Formula; Space group; System; Method; Result
TiReS2Te2; P-6m2; pressure: 1 GPa; rev-vdW-DF2; "lattice parameter a 3.406 Å; c-axis lattice parameter 12.83 Å; ρ 7.128 g/cc; mean nearest-neighbor separation 2.584 Å; average distance from the Ti site to its 6 nearest neighbors 2.743 Å"
MnFePd3Ni3; P-4m2; -0.5% uniaxial strain along [110]; GGA-PBE; "lattice parameter a 3.723 Å; c-axis lattice parameter 7.567 Å; ρ 9.599 g/cc; mean nearest-neighbor separation 2.620 Å; min. Ni–1NN distance 2.615 Å; first-shell Ni bond distance (max.) 2.679 Å"
GdOs2AlC; Cmcm; -; PBE+U; "lattice parameter a 4.035 Å; lattice parameter b 11.09 Å; c-axis lattice parameter 7.252 Å"
Dy8MnGa3; P63mc; -; GGA-PBE; "lattice parameter a 10.07 Å; c-axis lattice parameter 6.881 Å"